Computed values

Au<sub>2</sub>Ga<sub>2</sub>Te<sub>3</sub>Se (space group C2, #5), -1.2% biaxial strain in the (001) plane by HSE06 => calculated smallest direct gap 0.260 eV
Cd2Mg2SSe3 (space group P3m1) by TASK => mean electron mass 0.25 electron masses
GaAl<sub>3</sub>N<sub>3</sub>P (space group Amm2, #38) by r2SCAN => energy of formation -0.97 eV per atom
InScAl<sub>6</sub>N<sub>8</sub> (space group P3m1, #156) by PBEsol => bulk modulus 180 GPa
Al<sub>5</sub>N<sub>2</sub>As<sub>3</sub> (space group R3m, #160) by optB88-vdW => density of states within about 0.2 eV of the Fermi level 0.086 states/eV per atom
MoIrNiZn (space group I-4m2, #119), on the lattice of TaIrNiZn by r2SCAN => density of states within about 0.2 eV of the Fermi level 0.503 states/eV per atom, mean Fermi velocity 2.739 10⁵ m/s, spin polarisation near the Fermi level 23.79 %, largest spin moment on one atom 0.513 μB, Drude plasma energy (mean over directions) 3.194 eV, Drude plasma energy (in the basal plane) 3.508 eV
YZrPb (space group P4/nmm, #129) by optB88-vdW => energy of formation -0.41 eV per atom
Mg3ZnS2SeTe (space group Pm) by r2SCAN => density 3.380 g/cm³, mean distance to the nearest neighbour 2.455 Å, lattice constant a 6.694 Å, lattice constant b 4.178 Å, lattice constant c 7.183 Å, β of the conventional cell 90.52 °
Cd<sub>2</sub>SnSiP<sub>4</sub> (space group I-4, #82), +2.4% biaxial strain in the (110) plane, other dimensions held by PBEsol (remark: without LO-TO splitting) => top optical phonon 427 cm⁻¹
LaPtGe<sub>2</sub>Si (space group I4mm, #107) by HSE06 => energy of formation -0.88 eV per atom
Ta3Ni (space group Pm-3n) by r²SCAN+rVV10 => volume 16.1 Å³ per atom
V<sub>2</sub>MoAu (space group P4/mmm, #123) by PET-MAD-S 1.6 (machine-learned potential) => energy of formation -0.07 eV per atom
MgHg<sub>3</sub>S<sub>2</sub>Se<sub>2</sub> (space group Fmm2, #42) by r²SCAN+D3(BJ) => calculated smallest direct gap 0.528 eV
Sr<sub>2</sub>SeH<sub>2</sub> (space group I4/mmm, #139), +6.75% shear strain between [110] and [001] by PBEsol => lowest optical phonon at the zone centre (negative if imaginary) 81.73 cm⁻¹, mean electronic relative permittivity 5.239, long-wavelength refractive index (mean over directions) 2.289
Ga<sub>5</sub>P<sub>2</sub>As<sub>2</sub>Sb (space group R3m, #160) by PET-OMat-S+D3(BJ) (machine-learned potential) => volume 22.9 Å³ per atom
MgCdSnS<sub>3</sub> (space group P3m1, #156), +0.5% biaxial strain in the (11-20) plane by r2SCAN => lowest optical phonon at the zone centre (negative if imaginary) 52.60 cm⁻¹
Nb2Cr3Mo (space group R-3m), +1% biaxial strain in the (0001) plane by r2SCAN => strain normal to the (0001) plane -1.209 %
Pb<sub>2</sub>Hg<sub>2</sub>S<sub>3</sub>Se (space group R-3m, #166) by WC => density of states within about 0.2 eV of the Fermi level 0.103 states/eV per atom
Rb2PdF3Br (space group Amm2) by PET-MAD-S 1.6+D3(BJ) (machine-learned potential) => volume 21.7 Å³ per atom
SbP<sub>3</sub>O<sub>4</sub>F<sub>4</sub> (space group P1, #1) by rVV10 => density 3.047 g/cm³, mean distance to the nearest neighbour 1.683 Å, lattice constant a 4.678 Å, lattice constant b 6.698 Å, lattice constant c 6.949 Å, mean distance from the P site to its 3 nearest neighbours 1.642 Å
CsRbS (space group R-3m, #166) by HSE06 => calculated smallest direct gap 3.129 eV
KLi<sub>6</sub>AsO<sub>6</sub> (space group R-3m, #166) by PET-OMAD-S (machine-learned potential) => volume 9.3 Å³ per atom
SrMn<sub>2</sub>As<sub>2</sub> (space group I4/mmm, #139), at 0.5 GPa by PBEsol => net moment 0.00 μB per atom
Cu<sub>2</sub>CdSiS<sub>2</sub>Se<sub>2</sub> (space group Fmm2, #42), at 0.5 GPa by LDA => calculated band gap 0.81 eV